* IrAsS in Pbca, #61: r2SCAN+rVV10 mass density 10.05 g/cm3, energy relative to competing phases 28 meV per atom, cohesive energy E_c 5.27 eV/atom [measured: IrAsS (pyrite-type derivative): density 10.23 g/cm³ (298 K, X-ray density)]
* Co2AlSi2 in P3m1, (0001) surface, no spin: r2SCAN meta-GGA surface energy 1.89 J/m²
* CdGaAsS in I212121: HSE06 hybrid DFT calculated lowest direct bandgap 1.47 eV
* In4PH4I5 in P2, #3: r2SCAN+rVV10 incompressibility 13 GPa
* Hg2PtSnSe4 in I-4: r2SCAN+rVV10 calculated VBM–CBM gap 0.00 eV
* Ti3FeRu2P3 (titanium iron ruthenium phosphide) in Amm2, #38: r2SCAN+rVV10 calculated VBM–CBM gap 0.00 eV
* Sc-Co-In compound ScCo2In in Fm-3m, #225, (110) slab: r2SCAN meta-GGA workfunction 4.27 eV
* CAsOF7 in P1, #1: r2SCAN+rVV10 magnetic moment 0.00 μB per atom